When Ga2TeSe2 (space group I41md) is calculated with r2SCAN+rVV10, the electron effective mass is 0.40 m₀.